We ran r2SCAN molecular dynamics on one impact of a neutral 15 eV He atom on pristine tungsten (100) surface (normal incidence, impact parameters 0.42 Å to top-layer W and 1.76 Å to W at depth 1.5 Å, slab at 0 K, depth measured from the topmost host atom, positive inward) (remark: one trajectory, not a mean) and found that its kinetic energy (KE) of the substrate atoms at a simulation time of 14.7 fs is 0.92 eV, its kinetic energy (KE) of the substrate atoms at a simulation time of 17.3 fs is 0.93 eV, its kinetic energy (KE) of the substrate atoms at a simulation time of 19.8 fs is 0.92 eV, its kinetic energy (KE) of the substrate atoms at a simulation time of 22.3 fs is 0.90 eV, its kinetic energy (KE) of the substrate atoms at a simulation time of 24.8 fs is 0.87 eV and its kinetic energy (KE) of the substrate atoms at a simulation time of 27.3 fs is 0.83 eV. We ran r2SCAN molecular dynamics on one impact of a neutral 35 eV Ar atom on F-passivated 2×1 Si(100) surface with each dimer atom capped by a single F (incident along the normal, aimed at a point 0.1 Å from the highest Si atom, on a line that passes 0.59 Å from F 1.5 Å above the top and 0.10 Å from Si at the top, slab at 0 K, depths below the host's highest atom, negative above it) (remark: one trajectory, not a mean) and found that its kinetic energy (KE) of the substrate atoms at a simulation time of 33.1 fs is 21.98 eV, its kinetic energy (KE) of the substrate atoms at a simulation time of 45.2 fs is 22.77 eV, its kinetic energy (KE) of the substrate atoms at a simulation time of 70.8 fs is 13.64 eV, its kinetic energy (KE) of the substrate atoms at a simulation time of 111.2 fs is 11.91 eV, its kinetic energy (KE) of the substrate atoms at a simulation time of 186.1 fs is 9.28 eV and its kinetic energy (KE) of the substrate atoms at a simulation time of 216.1 fs is 10.85 eV. When one impact of a neutral 6.8 eV Xe atom on bare Pt(111) (incident at 45° from the normal, on a line that passes 0.89 Å from Pt at the top and 1.11 Å from Pt at the top, slab at 0 K, depths below the host's highest atom, negative above it) is calculated with r2SCAN molecular dynamics (remark: one trajectory, not a mean), the kinetic energy (KE) of the substrate atoms at a simulation time of 1.3 fs is 0.00 eV, the kinetic energy (KE) of the substrate atoms at a simulation time of 24 fs is 0.00 eV, the kinetic energy (KE) of the substrate atoms at a simulation time of 44.4 fs is 0.00 eV, the kinetic energy (KE) of the substrate atoms at a simulation time of 64.8 fs is 0.00 eV, the kinetic energy (KE) of the substrate atoms at a simulation time of 85.6 fs is 0.01 eV and the kinetic energy (KE) of the substrate atoms at a simulation time of 107.9 fs is 0.18 eV. When one impact of a neutral 50 eV Ar atom on amorphous SiO$_2$ with 1.4 free OH groups per nm² (incident at 75° from the normal, on a line that passes 1.57 Å from O 0.6 Å below the top and 1.87 Å from O 0.4 Å below the top, slab at 0 K, depths below the host's highest atom, negative above it) is calculated with r2SCAN molecular dynamics (remark: one trajectory, not a mean; a learned potential made the glass), the kinetic energy (KE) of the substrate atoms at a simulation time of 23.7 fs is 1.44 eV, the kinetic energy (KE) of the substrate atoms at a simulation time of 26.4 fs is 2.78 eV, the kinetic energy (KE) of the substrate atoms at a simulation time of 40.4 fs is 4.29 eV, the kinetic energy (KE) of the substrate atoms at a simulation time of 54.6 fs is 4.66 eV, the kinetic energy (KE) of the substrate atoms at a simulation time of 64 fs is 4.60 eV and the kinetic energy (KE) of the substrate atoms at a simulation time of 78.1 fs is 5.21 eV. We ran r2SCAN molecular dynamics on one impact of a neutral 15 eV Ar atom on fluorinated ($\bar{1}$11)-oriented surface of monoclinic-phase HfO$_2$ with fluorine at 18.3 atoms per square nanometre (incident along the normal, aimed at a point 0.1 Å from the middle of the widest gap between the top atoms, on a line that passes 1.73 Å from F 1.0 Å above the top and 1.85 Å from F 0.3 Å above the top, slab at 0 K, depths below the host's highest atom, negative above it) (remark: the total energy wasn't well conserved; one trajectory, not a mean) and found that its kinetic energy (KE) of the substrate atoms at a simulation time of 51.5 fs is 5.13 eV, its kinetic energy (KE) of the substrate atoms at a simulation time of 64.5 fs is 5.34 eV, its kinetic energy (KE) of the substrate atoms at a simulation time of 77.5 fs is 4.04 eV, its kinetic energy (KE) of the substrate atoms at a simulation time of 90.4 fs is 4.26 eV, its kinetic energy (KE) of the substrate atoms at a simulation time of 103.3 fs is 3.52 eV and its kinetic energy (KE) of the substrate atoms at a simulation time of 144.5 fs is 4.66 eV. When one impact of a neutral 5 eV Ar atom on (0001)-oriented graphite (incident axis tilted 60° from the surface normal, two top-layer C atoms 1.79 and 1.37 Å off axis, slab T = 0 K, depth from the top host atom (+ below, − above)) is calculated with r2SCAN molecular dynamics (remark: the total energy wasn't well conserved; one trajectory, not a mean), the kinetic energy (KE) of the substrate atoms at a simulation time of 1.3 fs is 0.00 eV, the kinetic energy (KE) of the substrate atoms at a simulation time of 15.6 fs is 0.01 eV, the kinetic energy (KE) of the substrate atoms at a simulation time of 28.6 fs is 0.03 eV, the kinetic energy (KE) of the substrate atoms at a simulation time of 41.6 fs is 0.08 eV, the kinetic energy (KE) of the substrate atoms at a simulation time of 57.2 fs is 0.27 eV and the kinetic energy (KE) of the substrate atoms at a simulation time of 59.8 fs is 0.32 eV. When one impact of a neutral 5 eV F atom on pristine ruthenium (0001) surface (at normal incidence, aiming point 0.1 Å from the highest Ru atom, line of incidence 0.10 Å from surface Ru and 1.48 Å from Ru at a depth of 2.0 Å, substrate at 0 K, depths relative to the highest substrate atom, positive into the substrate) is calculated with r2SCAN molecular dynamics (remark: the total energy wasn't well conserved; one trajectory, not a mean), the kinetic energy (KE) of the substrate atoms at a simulation time of 82.4 fs is 1.45 eV. When one impact of a neutral 25 eV H atom on pristine molybdenum (110) surface (at normal incidence, aiming point 0.1 Å from the highest Mo atom, line of incidence 0.10 Å from surface Mo and 1.47 Å from Mo at a depth of 2.1 Å, substrate at 0 K, depths relative to the highest substrate atom, positive into the substrate) is calculated with r2SCAN molecular dynamics (remark: one trajectory, not a mean; leaves out the loss to the electrons, which may be larger), the kinetic energy (KE) of the substrate atoms at a simulation time of 0.1 fs is 0.00 eV, the kinetic energy (KE) of the substrate atoms at a simulation time of 1 fs is 0.00 eV, the kinetic energy (KE) of the substrate atoms at a simulation time of 1.9 fs is 0.00 eV, the kinetic energy (KE) of the substrate atoms at a simulation time of 2.8 fs is 0.02 eV, the kinetic energy (KE) of the substrate atoms at a simulation time of 3.4 fs is 0.26 eV and the kinetic energy (KE) of the substrate atoms at a simulation time of 4.3 fs is 0.97 eV. When one impact of a neutral 25 eV Ar atom on single-layer MoS$_2$ nanosheet (normally incident, aimed 1.44 Å from one top-layer S atom and 1.89 Å from another, substrate temperature 0 K, depths relative to the highest substrate atom, negative above it) is calculated with r2SCAN molecular dynamics (remark: one trajectory, not a mean), the kinetic energy (KE) of the substrate atoms at a simulation time of 1.2 fs is 0.00 eV, the kinetic energy (KE) of the substrate atoms at a simulation time of 7.1 fs is 0.00 eV, the kinetic energy (KE) of the substrate atoms at a simulation time of 13.1 fs is 0.01 eV, the kinetic energy (KE) of the substrate atoms at a simulation time of 19.2 fs is 0.20 eV, the kinetic energy (KE) of the substrate atoms at a simulation time of 26.3 fs is 1.73 eV and the kinetic energy (KE) of the substrate atoms at a simulation time of 38.3 fs is 4.61 eV. We ran r2SCAN molecular dynamics on one impact of a neutral 15 eV Ar atom on pristine copper (111) surface (normally incident, aimed 0.71 Å from one top-layer Cu atom and 1.90 Å from another, substrate temperature 0 K, depths relative to the highest substrate atom, negative above it) (remark: one trajectory, not a mean) and found that its kinetic energy (KE) of the substrate atoms at a simulation time of 53 fs is 6.56 eV, its kinetic energy (KE) of the substrate atoms at a simulation time of 70.6 fs is 6.69 eV, its kinetic energy (KE) of the substrate atoms at a simulation time of 86.8 fs is 4.43 eV, its kinetic energy (KE) of the substrate atoms at a simulation time of 102.3 fs is 4.72 eV, its kinetic energy (KE) of the substrate atoms at a simulation time of 117.5 fs is 3.80 eV and its kinetic energy (KE) of the substrate atoms at a simulation time of 132.7 fs is 3.50 eV. When one impact of a neutral 15 eV Ar atom on structurally rearranged amorphous Si$_3$N$_4$ surface bearing NH$_2$ and NH groups (incident along the normal, aimed at a point 0.1 Å from the middle of the widest gap between the top atoms, on a line that passes 1.87 Å from H 2.1 Å below the top and 0.54 Å from N 3.1 Å below the top, slab at 0 K, depths below the host's highest atom, negative above it) is calculated with r2SCAN molecular dynamics (remark: the total energy wasn't well conserved; one trajectory, not a mean; a learned potential made the glass), the kinetic energy (KE) of the substrate atoms at a simulation time of 378.2 fs is 2.38 eV.